Calculated properties

MACE-MPA-0 (machine-learned potential) gives Sr3Al3Ge2NbO14 (space group No. 150) a compression modulus of 92 GPa.
HSE06+D3(BJ) gives C6H8Cl4Hg2N2 (space group No. 2) a compression modulus of 11 GPa.
GGA-PBEsol predicts that ZnCd2S2Te (space group No. 156) has a compression modulus of 54 GPa.
MACE-MPA-0 (machine-learned potential) gives ReLi2Se3 (space group No. 167) a compression modulus of 59 GPa.